First-principles data

ordered AlSb0.25As0.75 in P63mc, hexagonal, neutral Al vacancy, Al-rich limit by r2SCAN+rVV10 → ΔEf 3.9 eV
Ru2TaO6 in P42/mnm, tetragonal, neutral O vacancy, O-rich limit by DFT (r2SCAN) → ΔEf 4.2 eV
BaIr2O6 in R3, rhombohedral, neutral O vacancy, O-rich limit by DFT (r2SCAN) → ΔEf 2.6 eV
Ag3HgRu4O12 in R3m, rhombohedral, neutral O vacancy, O-rich limit by DFT (r2SCAN) → ΔEf 2.1 eV
Zr24RuW7N48 in Cm, monoclinic, neutral N vacancy, N-rich limit by DFT (r2SCAN) → ΔEf 0.4 eV
Ba3Ge2O4 in R-3m, neutral Ba vacancy, Ba-rich by r2SCAN+rVV10 → ΔEf 5.3 eV
Ba4CuAgBi2 in P4/mmm, tetragonal, neutral Ag vacancy, Ag-rich limit by r2SCAN+rVV10 → ΔEf 0.0 eV
Mn2TiO6 in Pnnm, orthorhombic, neutral O vacancy, O-rich limit by DFT (r2SCAN) → ΔEf 2.8 eV
wolframite-type gallium tantalate in P2/c, monoclinic, neutral O vacancy, O-rich limit by DFT (r2SCAN) → ΔEf 5.7 eV
η-AuSn4 in Ccce, orthorhombic, neutral Sn vacancy, Sn-rich limit by DFT (r2SCAN) → ΔEf 0.3 eV
Pb4PtIr3O14 in R-3m, rhombohedral, neutral Pb vacancy, Pb-rich limit by DFT (r2SCAN) → ΔEf 2.7 eV
SrPd5 in P6/mmm, hexagonal, neutral Pd vacancy, Pd-rich limit by DFT (r2SCAN) → ΔEf 0.9 eV
Ba3Ta5O15 in P4/mbm, neutral O vacancy, O-rich by DFT (r2SCAN) → ΔEf 6.3 eV
RbHf2N3 in P-3m1, neutral N vacancy, N-rich by DFT-PBEsol → ΔEf 3.5 eV
CuHf2N3 in R-3m, rhombohedral, neutral N vacancy, N-rich limit by DFT (r2SCAN) → ΔEf 3.8 eV
Ba4GeTe2 in I-42d, tetragonal, neutral Te vacancy, Te-rich limit by r2SCAN+rVV10 → ΔEf 4.6 eV
schafarzikite-type NiSb2O4, neutral Ni vacancy, Ni-rich limit by r2SCAN+U → ΔEf 4.7 eV
Mg3AsN in P63/mmc, hexagonal, neutral N vacancy, N-rich limit by DFT (r2SCAN) → ΔEf 3.8 eV
YAl3C3 in R3m, neutral Al vacancy, Al-rich by DFT (r2SCAN) → ΔEf 5.5 eV
Ba2BiV2O7(PO4) in P21/c, monoclinic, neutral O vacancy, O-rich limit by DFT (r2SCAN) → ΔEf 4.5 eV
Ru4GeSi3 in R3, neutral Si vacancy, Si-rich by DFT (r2SCAN) → ΔEf 2.9 eV
Mg9Zn2As4Te5 in I-4m2, tetragonal, neutral Te vacancy, Te-rich limit by r2SCAN+rVV10 → ΔEf 3.5 eV
Zn2H2O in I-4m2, neutral Zn vacancy, Zn-rich by DFT (r2SCAN) → ΔEf 0.7 eV
Zr3ON in R-3, rhombohedral, neutral N vacancy, N-rich limit by DFT (r2SCAN) → ΔEf 3.7 eV